4H-silicon carbide, copper interstitial (Cu_i), 4H, q = +1 | r²SCAN | distance from Cu to C (the 4 nearest C) 1.96 Å | stretching force constant between Cu and C (the 4 nearest C) 9.8 eV/Å² | distance from Cu to Si (the 6 nearest Si) 2.30 Å | stretching force constant between Cu and Si (the 6 nearest Si) 5.6 eV/Å²